{"formula": "Fe₆Ge₂B", "sg": "No. 189", "xc": "r2SCAN", "size of the B NMR quadrupolar coupling CQ [MHz]": 0.284, "frequency of the uppermost B NQR line [MHz]": 0.142}
{"formula": "intermetallic CaCuBi₂", "sg": "No. 129", "xc": "r²SCAN+rVV10", "size of the Cu NMR quadrupolar coupling CQ [MHz]": 1.61, "frequency of the uppermost Cu NQR line [MHz]": 0.805}
{"formula": "potassium zinc nickel fluoride K₃ZnNi₂F₉", "sg": "No. 123", "xc": "r²SCAN+U", "size of the Ni NMR quadrupolar coupling CQ [MHz]": 1.55, "frequency of the uppermost Ni NQR line [MHz]": 0.775}
{"formula": "ZnCaPF", "sg": "No. 129", "xc": "r2SCAN", "size of the Zn NMR quadrupolar coupling CQ [MHz]": 2.56, "frequency of the uppermost Zn NQR line [MHz]": 0.769, "electric field gradient Vzz at P [×10²¹ V/m²]": -0.13, "(Vxx − Vyy)/Vzz at the P site": 0.00, "electric field gradient Vzz at F [×10²¹ V/m²]": 0.57, "(Vxx − Vyy)/Vzz at the F site": 0.00}